With r²SCAN, we obtain for a neutral vacancy on the nitrogen sublattice (site 5 of 6) in Cr3HfN6Ti2 (P3m1) (48 atoms per supercell, pure elements as reference) a defect formation energy of 3.23 eV.
Calculations on a neutral zinc antisite on the tungsten site (site 1 of 3) in MgO16W4Zn3 (P2) (24 atoms per supercell, pure elements as reference) with PBEsol yield a defect formation energy of 10.92 eV.
With AM05, we obtain for neutral interstitial carbon in IrNi4Pd3Si8 (Cm) (32 atoms per supercell, pure elements as reference) (remark: doubtful: it includes the strain energy of another functional's geometry) a defect formation energy of 2.46 eV.
With SevenNet-l3i5 (machine-learned potential), we obtain for a neutral vacancy on the boron sublattice in B2BaRh2 (I4/mmm) (25 atoms per supercell, pure elements as reference) a defect formation energy of 0.94 eV.
With HSE06, we obtain for a neutral vacancy on the aluminum sublattice (12-fold site) in Al2CoTi2 (I4mm) (25 atoms per supercell, pure elements as reference) (remark: doubtful: it includes the strain energy of another functional's geometry) a defect formation energy of 3.26 eV.
With HSE06, we obtain for a neutral vacancy on the aluminum sublattice (next to 6 Al, 2 Cu and 4 Ta) in Al5CuTa2 (P4/mmm) (32 atoms per supercell, pure elements as reference) (remark: doubtful: it includes the strain energy of another functional's geometry) a defect formation energy of 3.07 eV.
With HSE06, we obtain for a neutral As-on-In antisite (site 2 of 5) in In5GaAs3Sb3 (Cm) (36-atom cell, from the pure elements) (remark: doubtful: it includes the strain energy of another functional's geometry) a defect formation energy of 1.69 eV.
Calculations on a neutral O vacancy (site 1 of 4) in RbAuS2O8 (P-1) (36-atom cell, from the pure elements) with r²SCAN+D4 yield a defect formation energy of 1.49 eV.
With optB86b-vdW, we obtain for a neutral antimony antisite on the gallium site in Al2GaP2Sb (Imm2) (30 atoms per supercell, pure elements as reference) (remark: doubtful: it includes the strain energy of another functional's geometry) a defect formation energy of 2.01 eV.
With HSE06, we obtain for a neutral rhodium antisite on the zirconium site in Rh3TiZr2 (Immm) (36 atoms per supercell, pure elements as reference) (remark: doubtful: it includes the strain energy of another functional's geometry) a defect formation energy of 1.91 eV.
Calculations on a neutral vacancy on the tantalum sublattice in AlPd6Ta (P4/mmm) (32 atoms per supercell, pure elements as reference) with LAK (remark: doubtful: it includes the strain energy of another functional's geometry) yield a defect formation energy of 1.45 eV.
Calculations on neutral interstitial hydrogen in Ir3Mg (I4/mmm) (in the iridium-rich limit, using a cell of 32 atoms) with PET-OMat-S (machine-learned potential) yield a defect formation energy of 0.41 eV.
With rev-vdW-DF2, we obtain for a neutral vacancy on the selenium sublattice (site 1 of 4) in GeSc2Se4 (R3m) (28 atoms per supercell, pure elements as reference) (remark: doubtful: it includes the strain energy of another functional's geometry) a defect formation energy of 2.22 eV.
Calculations on a neutral vacancy on the tungsten sublattice (next to 2 Ti and 6 W) in Ti3W5 (C2/m) (in the tungsten-rich limit, using a cell of 24 atoms) with PET-MAD-S 1.6 (machine-learned potential) yield a defect formation energy of 3.66 eV.
Calculations on a neutral Ba vacancy in BaRh2Zn2 (I4/mmm) (25-atom cell, from the pure elements) with HSE06 (remark: doubtful: it includes the strain energy of another functional's geometry) yield a defect formation energy of 3.21 eV.
With PET-MAD-S 1.6 (machine-learned potential), we obtain for a neutral Sc-on-Zr antisite in Sc2ZrZn (P4/mmm) (32-atom cell, from the pure elements) a defect formation energy of 0.11 eV.
With r²SCAN, we obtain for a neutral germanium antisite on the iron site (site 4 of 6) in Fe14GeMn (Cmmm) (32 atoms per supercell, pure elements as reference) a defect formation energy of -0.52 eV.
With r²SCAN+D3(BJ), we obtain for neutral interstitial nitrogen in SnTe8Ti4 (R-3m) (26 atoms per supercell, pure elements as reference) (remark: doubtful: it includes the strain energy of another functional's geometry) a defect formation energy of -0.71 eV.
With r²SCAN-L, we obtain for a neutral vacancy on the indium sublattice (site 3 of 4) in AlAs7Ga2In4 (R3m) (56 atoms per supercell, pure elements as reference) (remark: doubtful: it includes the strain energy of another functional's geometry) a defect formation energy of 2.89 eV.
With r²SCAN+SOC, we obtain for neutral interstitial palladium in Pd4Sb4Sr3 (Immm) (33 atoms per supercell, pure elements as reference) (remark: doubtful: it includes the strain energy of another functional's geometry) a defect formation energy of 0.06 eV.
With HSE06+D3(BJ), we obtain for a neutral vacancy on the selenium sublattice (site 1 of 5) in Ga2In2Se5Te (P1) (30 atoms per supercell, pure elements as reference) (remark: doubtful: it includes the strain energy of another functional's geometry) a defect formation energy of 1.32 eV.
With r²SCAN, we obtain for a neutral vacancy on the hafnium sublattice in C4HfNb2V (I4/mmm) (32 atoms per supercell, pure elements as reference) a defect formation energy of 6.08 eV.
With LDA, we obtain for a neutral vacancy on the hafnium sublattice in HfO4Zn2 (Imma) (28 atoms per supercell, pure elements as reference) (remark: doubtful: it includes the strain energy of another functional's geometry) a defect formation energy of 15.77 eV.
Calculations on a neutral vacancy on the magnesium sublattice in CMgNiRh2 (P4/mmm) (30 atoms per supercell, pure elements as reference) with SevenNet-0 (machine-learned potential) yield a defect formation energy of 2.86 eV.
With PET-OMat-S (machine-learned potential), we obtain for a neutral vacancy on the titanium sublattice in a sheet of S3SeSnTi (36 atoms per supercell, pure elements as reference) a defect formation energy of 4.29 eV.
Calculations on neutral interstitial hydrogen in Ni5U (F-43m) (in the nickel-rich limit, using a cell of 24 atoms) with PBEsol yield a defect formation energy of -0.17 eV.
With r²SCAN+rVV10, we obtain for a neutral selenium antisite on the tellurium site in ordered GeSe0.75Te0.25 (Pm) (32 atoms per supercell, pure elements as reference) a defect formation energy of -0.49 eV.
Calculations on a neutral vacancy on the silver sublattice (site 2 of 2) in Ag4LaMg5 (P4/mmm) (40 atoms per supercell, pure elements as reference) with LDA (remark: doubtful: it includes the strain energy of another functional's geometry) yield a defect formation energy of 0.91 eV.
Calculations on a neutral vacancy on the platinum sublattice in CPtSc3 (Imma) (30 atoms per supercell, pure elements as reference) with PET-OMAD-S (machine-learned potential) yield a defect formation energy of 2.72 eV.
With MACE-MPA-0 (machine-learned potential), we obtain for a neutral tin antisite on the sulfur site (next to 1 Sn and 2 Zr) in MoS8SnZr2 (C2/m) (24 atoms per supercell, pure elements as reference) a defect formation energy of 0.68 eV.
With OFR2, we obtain for a neutral vacancy on the strontium sublattice in Ga2Pt2SrY (C2/m) (24 atoms per supercell, pure elements as reference) (remark: doubtful: it includes the strain energy of another functional's geometry) a defect formation energy of 3.48 eV.
Calculations on a neutral Ge vacancy in half-Heusler NbIrGe (F-43m) (48-atom cell, from the pure elements) with GAM yield a defect formation energy of 4.42 eV.